Computed values

rev-vdW-DF2 run on (101) surface of α-cristobalite SiO₂ with 4.9 Q³ silanols/nm², band of the O-H stretch of OH bonded to Hf (one mode per cell) at the reacting site after the step Hf-O-H* + ZrCl4 → Hf-O-ZrCl3* + HCl (earlier: HfCl4 binds at O-H and loses Cl as HCl, then H2O replaces the grafted group's Cl with OH, releasing HCl (three times)), cell area 1.6 nm² (remark: the product may have lower forms) finished: mean length of the stretching bonds = 0.969 Å